Calculated properties

Crystal & System & Functional & Remark & Result \\
\hline
N at the Σ3 (111)[1-10] STGB in bcc W & solute concentration per unit boundary area: 1.44 nm⁻² & RPBE & the same calculation in r2SCAN missed its lab check & energy change on moving the solute from its most stable bulk W site to the most stable segregation site (negative if bound) -2.97 eV \\
reaction N(CH₃)₂* → CH₃N* + CH₃* on Al-terminated D0₂₃-ZrAl₃(110) & - & optB88-vdW//rev-vdW-DF2 & not checked against measurements & energy of reaction with all species adsorbed separately -0.21 eV \\